| formula | space group | system | functional | remark | result |
|---|---|---|---|---|---|
| YB2C2 | P4/mbm | holes | r2SCAN with spin–orbit coupling | The undoped crystal's own electrons and holes change the coefficient by 10 μV/K or more up to 10²¹ per cm³ at 300 K, up to 10²¹ at 600 K and up to 10²¹ at 900 K, and the second set's often at heavier doping and lower temperature too. Those values, of which some even have their sign reversed, hang on the overlap, and on giving electrons and holes the same relaxation time. r2SCAN can close a real gap. HSE06 gives these bands no gap | Seebeck coefficient S at room temperature and doping concentration 1e+18 cm⁻³ -5 uV/K; Seebeck coefficient S at room temperature and doping concentration 1e+19 cm⁻³ -5 uV/K; Seebeck coefficient S at room temperature and doping concentration 1e+20 cm⁻³ -5 uV/K; Seebeck coefficient S at room temperature and doping concentration 1e+21 cm⁻³ -6 uV/K |
| potassium trichlorocuprate(I) | Pnma | - | r2SCAN+rVV10 | - | c_V(298 K) 0.580 J/g·K |